DFT results

crystal, space group, functional, exciton binding energy in the hydrogenic Wannier model [eV], Wannier-Mott exciton radius [Å]
Ca1 Ge1 N3 Na1 Sr1, #12, the Wannier-Mott model (on r²SCAN's masses and permittivity), 0.148, 9.7